Simulation summary

Formula  System  Functional  Remark  Harmonic frequency [cm-1]
a-SiO2 with 4.1 surface OH sites per nm²  band of the torsion of OH bonded to Si (one mode per cell) at the reacting site after the step O-H* + HfCl4 → O-HfCl3* + HCl, simulation cell of 1.5 nm²  PBEsol  such values missed their lab check in r2SCAN+rVV10; one small patch, and a learned potential made the glass; the product may have lower forms; less sure, as it couples to atoms that were held  468